1. unpassivated GaAs(110) surface, etch step *AsH2 + *AsH → *As + AsH3(g) (AsH3 forming from AsH2 and a neighbouring AsH; once the site has reacted with 3 HCl), 1.35 nm² cell: RPBE//r2SCAN+rVV10 (remark: not checked against measurements; the initial surface may have a lower form; the product's form varies between like surfaces) reaction energy (to the separated products) 0.67 eV, reaction energy (to the adsorbed products, before desorption) 0.84 eV
2. reaction N$_{2}$O* → N$_{2}$* + O* on Ru(0001) precovered with 0.6 p-cymene per nm², 1.59 nm² cell, cymene: p-cymene: rev-vdW-DF2 (remark: this method missed its lab check on clean surfaces' barriers; the clean surface's value is doubtful; the clean surface's cell may differ in width) energy of the transition state less that on the clean surface, both relative to the gas 0.00 eV
3. anatase TiO2 [I41/amd], Ni on Ti's site, charge +1, spin 1/2, about Cs symmetry, nucleus: O with 3 Ti at 1.92 to 2.00 Å, 2.74 Å from the atom with the most spin, mean of 2 alike: HSE06 hybrid DFT (remark: a lower, rearranged state exists) isotropic ¹⁷O hyperfine coupling a -7.27 MHz, axial ¹⁷O hyperfine coupling b (A∥ = a + 2b) -5.35 MHz, quadrupole coupling eQVzz/h of ¹⁷O -1.21 MHz, field-gradient asymmetry η 0.79, net spin on the atom (in its Voronoi cell) 0.029 electrons, net s spin on the atom (in its PAW sphere) 0.001 electrons
4. monoclinic HfO$_{2}$, space group P21/c, with Mg on 3.12% and Nb on 6.25% of cation sites, stress-free, one quasi-random Hf29Nb2MgO64 cell: r2SCAN+rVV10 (remark: not checked against measurements) Hill bulk modulus 186 GPa, Hill shear modulus 101 GPa
5. monoclinic HfO$_{2}$ [P2$_{1}$/c], complex formed by a substitutional Sr impurity at the Hf site and a Li interstitial defect, charge -1, atom: O with 1 Li at 1.92 Å, 3 Hf at 2.15 to 2.24 Å and 1 Sr at 2.51 Å, 1.9 Å from the defect: r2SCAN ΔSCF (remark: such values missed their lab check) core-level O 1s binding-energy shift (relative to the same site in the perfect crystal) -0.49 eV, core-level O 1s binding-energy shift (relative to the mean over O's sites in the perfect crystal) -0.24 eV, initial-state part of the O 1s shift (relative to the same site in the perfect crystal) -0.50 eV, final-state (screening) part of the O 1s shift (relative to the same site in the perfect crystal) 0.01 eV
6. a-InGaZnO$_{4}$ cooled at a rate of 3 × 10¹² K/s, O atom (bonded to 1 In, 1 Ga and 2 Zn at 1.85 to 2.17 Å), defect-free, quenched sample 6: r2SCAN with semicore states (remark: such values missed their lab check; a learned potential made the glass) quadrupole coupling C_Q of ¹⁷O 4.48 MHz
7. alpha-Al$_{2}$O$_{3}$, substitutional Bi impurity at the Al site, charge +2, no free-carrier scattering, 1e20 defects/cm³: HSE06 (partly with r2SCAN force constants) + T-matrix and Boltzmann transport (remark: the same calculation in r2SCAN missed its lab check on dopants that give free carriers) mean phonon-defect scattering rate from the mass change alone (2 THz) 6.6 ns⁻¹, mean phonon-defect scattering rate from the mass change alone (3 THz) 150 ns⁻¹, mean phonon-defect scattering rate from the mass change alone (4 THz) 480 ns⁻¹, mean phonon-defect scattering rate from the mass change alone (6 THz) 75 ns⁻¹, mean phonon-defect scattering rate from the mass change alone (8 THz) 67 ns⁻¹, mean phonon-defect scattering rate from the mass change alone (12 THz) 42 ns⁻¹
8. SiH2Cl adsorbed on Si-terminated NiSi2(111) precovered with 5.2 CH2CHCH2 per nm², 1.15 nm² cell: RPBE//rev-vdW-DF2 (remark: the same calculation in rev-vdW-DF2 missed its lab check on clean surfaces; the surface itself rearranges; the layer has a lower arrangement that the search missed; the search may have missed a lower arrangement of the layer) formation energy (against SiH4(g), HCl(g) and H2(g)) 0.09 eV, change in adsorption energy from the clean surface (positive if weaker) 1.05 eV